DFT results

| Crystal | Symmetry | Case | Functional | Ionization energy [eV] |
|---|---|---|---|---|
| CrTaF6 | I4/mmm | (101) slab, top layer Cr, then 2 F, from the bulk band edges | HSE06 | 5.1 |
| AgPtF6 | P-1 | (01-1) slab, top layer F, then F and 2 F, from the bulk band edges | HSE06 | 9.2 |
| Sn2P2Se6 | P21/c | (011) surface, ending in Se over Sn, from the bulk band edges | HSE06 | 5.7 |
| NiAs-type magnesium telluride | - | (10-10) slab, top layer Te, then 2 Mg, from the bulk band edges | HSE06 | 6.1 |